{"compound": "Ga1 P1", "system": "V_Ga–Si_Ga complex, -1 charge state, S = 1/2, symmetry close to C1", "method": "r²SCAN on HSE06 geometries", "total net spin on gallium atoms [electrons]": 0.08, "total net spin on phosphorus atoms [electrons]": 0.92, "total net spin on silicon atoms [electrons]": 0.00}
{"compound": "beta-Ga2O3", "space_group": "C2/m", "system": "Se on O's site, charge +3, spin 1/2, on the O site with 3 Ga at a mean 1.91 Å, about C1 symmetry", "method": "PBEsol on HSE06 geometries", "remark": "this charge is never the stable one", "total net spin on gallium atoms [electrons]": 0.04, "total net spin on oxygen atoms [electrons]": 0.46, "total net spin on selenium atoms [electrons]": 0.50}
{"compound": "Ga1 N1", "system": "Os_Ga defect, +2 charge state, S = 1/2, symmetry close to Cs", "method": "PBEsol on HSE06 geometries", "total net spin on gallium atoms [electrons]": 0.10, "total net spin on nitrogen atoms [electrons]": 0.35, "total net spin on osmium atoms [electrons]": 0.55}
{"compound": "InGaZnO4", "space_group": "P2/m", "system": "Rh on Ga's site, Ga and Zn ordered in rows, charge -1, spin 1/2, about Cs symmetry", "method": "r²SCAN on HSE06 geometries", "total net spin on gallium atoms [electrons]": 0.00, "total net spin on indium atoms [electrons]": 0.00, "total net spin on oxygen atoms [electrons]": 0.17, "total net spin on rhodium atoms [electrons]": 0.79, "total net spin on zinc atoms [electrons]": 0.04}